Simulation summary

- alpha-cristobalite SiO2 (101) surface carrying 4.9 × 10¹⁴ single silanols/cm², band of the bend of OH bonded to Hf (the lower in wavenumber of 2 such; one mode per cell) at the reacting site after the step O-Hf(C5H5)(OH)2* + H2O → O-Hf(OH)3* + CpH (earlier: HfCp(NMe2)3 binds at O-H and loses NMe2 as HNMe2, then H2O replaces the grafted group's NMe2 with OH, releasing HNMe2 (twice)), 1.6 nm² cell: PBEsol (remark: such values missed their lab check in r2SCAN+rVV10; the product may have lower forms) harmonic frequency 538 cm-1